| Compound | Space group | System | Functional | Result |
|---|---|---|---|---|
| Mg2Ir | #63 | Mössbauer signal from 193Ir nuclei | DFT (r2SCAN) | Ir Mössbauer isomer shift with respect to iridium metal 0.06 mm/s |
| Ir2Zn3 | #12 | Mössbauer signal from 193Ir nuclei | DFT (r2SCAN) | Ir Mössbauer isomer shift with respect to iridium metal -0.34 mm/s |
| La4Ir | #64 | Mössbauer signal from 193Ir nuclei | DFT (r2SCAN) | Ir Mössbauer isomer shift with respect to iridium metal 3.66 mm/s |
| Ta7Ir6B8 | P6/m | 193Ir Mössbauer spectrum | DFT (r2SCAN) | Ir Mössbauer isomer shift with respect to iridium metal 0.38 mm/s |
| CaRhIr2B2 | Cmmm | 193Ir Mössbauer spectrum | DFT (r2SCAN) | Ir Mössbauer isomer shift with respect to iridium metal -0.10 mm/s |
| Ni6IrPt | P4/mmm | 193Ir Mössbauer spectrum | DFT (r2SCAN) | Ir Mössbauer isomer shift with respect to iridium metal 0.69 mm/s |
| CrNi6Ir | #139 | Mössbauer signal from 193Ir nuclei | DFT (r2SCAN) | Ir Mössbauer isomer shift with respect to iridium metal 1.29 mm/s |
| Co2Rh2IrPt2 | #12 | Mössbauer signal from 193Ir nuclei | DFT (r2SCAN) | Ir Mössbauer isomer shift with respect to iridium metal 0.52 mm/s |
| FeCo2Ir | Fm-3m | 193Ir Mössbauer spectrum | DFT (r2SCAN) | Ir Mössbauer isomer shift with respect to iridium metal 0.64 mm/s |
| Sr3Fe2IrO9 | #164 | Mössbauer signal from 193Ir nuclei | DFT (r2SCAN) | Ir Mössbauer isomer shift with respect to iridium metal 0.79 mm/s |
| HfRhIrZn | #216 | Mössbauer signal from 193Ir nuclei | DFT (r2SCAN) | Ir Mössbauer isomer shift with respect to iridium metal 0.09 mm/s; Mössbauer quadrupole splitting of iridium 0.00 mm/s |
| Ca8Ir2Au | #8 | Mössbauer signal from 193Ir nuclei | DFT (r2SCAN) | Ir Mössbauer isomer shift with respect to iridium metal 2.26 mm/s |
| Ti2NbIr | P42/mmc | 193Ir Mössbauer spectrum | DFT (r2SCAN) | Ir Mössbauer isomer shift with respect to iridium metal 1.87 mm/s |
| NdIrGe | #62 | Mössbauer signal from 193Ir nuclei | DFT (r2SCAN) | Ir Mössbauer isomer shift with respect to iridium metal 0.46 mm/s |
| MgNbIrCu | #216 | Mössbauer signal from 193Ir nuclei | DFT (r2SCAN) | Ir Mössbauer isomer shift with respect to iridium metal 1.84 mm/s; Mössbauer quadrupole splitting of iridium 0.00 mm/s |
| TlHgIrF6 | #163 | Mössbauer signal from 193Ir nuclei | DFT (r2SCAN) | Ir Mössbauer isomer shift with respect to iridium metal -2.72 mm/s |
| La2Co3IrSi4 | #115 | Mössbauer signal from 193Ir nuclei | DFT (r2SCAN) | Ir Mössbauer isomer shift with respect to iridium metal 0.55 mm/s |
| V2IrB2 | #58 | Mössbauer signal from 193Ir nuclei | DFT (r2SCAN) | Ir Mössbauer isomer shift with respect to iridium metal 0.90 mm/s |
| Ba8IrAgAu2 | #10 | Mössbauer signal from 193Ir nuclei | DFT (r2SCAN) | Ir Mössbauer isomer shift with respect to iridium metal 3.11 mm/s |
| ZnIrCl6 | C2 | 193Ir Mössbauer spectrum | r2SCAN+rVV10 | Ir Mössbauer isomer shift with respect to iridium metal -1.12 mm/s |
| Rb2MnIr3O12 | #166 | Mössbauer signal from 193Ir nuclei | DFT (r2SCAN) | Ir Mössbauer isomer shift with respect to iridium metal 0.65 mm/s |
| MnRhIr2 | P4/mmm | 193Ir Mössbauer spectrum | DFT (r2SCAN) | Ir Mössbauer isomer shift with respect to iridium metal 0.63 mm/s |
| Y2RhIrAl | #44 | Mössbauer signal from 193Ir nuclei | DFT (r2SCAN) | Ir Mössbauer isomer shift with respect to iridium metal 1.55 mm/s |
| IrS2 | P-1 | 193Ir Mössbauer spectrum | r2SCAN+rVV10 | Ir Mössbauer isomer shift with respect to iridium metal -0.17 mm/s |
| SrMgIrGe2 | I-4m2 | 193Ir Mössbauer spectrum | DFT (r2SCAN) | Ir Mössbauer isomer shift with respect to iridium metal -0.31 mm/s |
| TiTaIrPt | I-4m2 | 193Ir Mössbauer spectrum | DFT (r2SCAN) | Ir Mössbauer isomer shift with respect to iridium metal 0.99 mm/s |
| WMnIr2 | #123 | Mössbauer signal from 193Ir nuclei | DFT (r2SCAN) | Ir Mössbauer isomer shift with respect to iridium metal 0.88 mm/s |
| ZrIrGa4 | #63 | Mössbauer signal from 193Ir nuclei | DFT (r2SCAN) | Ir Mössbauer isomer shift with respect to iridium metal 0.30 mm/s |
| TiIrCuSn | #216 | Mössbauer signal from 193Ir nuclei | DFT (r2SCAN) | Ir Mössbauer isomer shift with respect to iridium metal 0.40 mm/s; Mössbauer quadrupole splitting of iridium 0.00 mm/s |
| IrZnIn4 | #140 | Mössbauer signal from 193Ir nuclei | DFT (r2SCAN) | Ir Mössbauer isomer shift with respect to iridium metal -0.91 mm/s |
| Sr2IrO5 | #62 | Mössbauer signal from 193Ir nuclei | DFT (r2SCAN) | Ir Mössbauer isomer shift with respect to iridium metal 0.96 mm/s |
| Ti5Mn4Ir | #123 | Mössbauer signal from 193Ir nuclei | DFT (r2SCAN) | Ir Mössbauer isomer shift with respect to iridium metal 1.35 mm/s |